Calculations on Al2O3 [Pnnm] (under an applied pressure of 8 GPa) with GGA-PBE (remark: doubtful) yield a direction-averaged hole mass m_h (harmonic mean) of 2.358 mₑ. With DFT-LDA, we obtain for Bi6Se2Te7 [C2/m] a direction-averaged hole mass m_h (harmonic mean) of 0.173 mₑ. With PBE+D3(BJ), we obtain for AlB7N8 [Cmm2] (-1% uniaxial strain along [100]) a direction-averaged hole mass m_h (harmonic mean) of 1.267 mₑ, an E(ε) − E(0) of 2.118 meV atom⁻¹ and a uniaxial stress (tension positive) of -7.044 GPa. With optB88-vdW, we obtain for SnHfTe4 [I-4] ((001) biaxial strain, ε = -2.4%) (remark: doubtful: the gap is so narrow that the bands may be inverted) a direction-averaged hole mass m_h (harmonic mean) of 0.464 mₑ.